| compound | case | functional | remark | migration barrier over 10 Å from the lowest-energy site [eV] |
|---|---|---|---|---|
| excess Zn atom in non-crystalline TiO2 | q = +2, mean over supercells | HSE06 on r2SCAN geometries | not checked against measurements; a learned potential made the glass | 2.08 |
| excess Al atom in non-crystalline MgAl2O4 | q = 0, mean over supercells | r2SCAN+rVV10 on r2SCAN geometries | not checked against measurements; a learned potential made the glass; charge or spin leaves the guest in some cells | 2.29 |
| excess Cd atom in non-crystalline SiO2 | q = 0, mean over supercells | r2SCAN | not checked against measurements; a learned potential made the glass | 1.41 |
| excess Sn atom in non-crystalline Al2O3 | q = +2, mean over supercells | r2SCAN+rVV10 on r2SCAN geometries | not checked against measurements; a learned potential made the glass; a lower path may be missing | 4.59 |